1. O-MoO$_{2}$Br*-bearing amorphous HfO$_{2}$ surface with 6.7 OH per nm², made by O-H* + MoO$_{2}$Br$_{2}$ → O-MoO$_{2}$Br* + HBr, reaction MoO2Br* + H2 → MoHO2* + HBr, 1.19 nm² cell: r2SCAN+rVV10 (remark: one patch of a glass that a learned potential made) d$_{TS}$(H–Br) of the bond formed in the reaction 1.73 angstrom, d$_{TS}$(Mo–H) of the bond formed in the reaction 1.86 angstrom, H-H distance at the transition state, for a bond that the reaction breaks 0.96 angstrom, Mo–Br separation at the saddle point for the bond that breaks 3.64 angstrom, lower bound on the magnitude of the imaginary vibrational frequency at the transition state 57 cm-1, zero-point energy of the transition state less that of the separated reactants 0.11 eV
2. amorphous WO3 with 4.1 OH per nm² (a model of tungsten's native oxide), carrying the product of O-H* + MoO2Br2 → O-MoO2Br* + HBr, reaction MoO2Br* + H2 → MoHO2* + HBr, 1.46 nm² cell: r2SCAN+rVV10 (remark: one patch of a glass that a learned potential made) d$_{TS}$(H–Br) of the bond formed in the reaction 1.54 angstrom, d$_{TS}$(Mo–H) of the bond formed in the reaction 1.78 angstrom, H-H distance at the transition state, for a bond that the reaction breaks 1.23 angstrom, Mo–Br separation at the saddle point for the bond that breaks 3.11 angstrom, lower bound on the magnitude of the imaginary vibrational frequency at the transition state 40 cm-1, zero-point energy of the transition state less that of the separated reactants 0.08 eV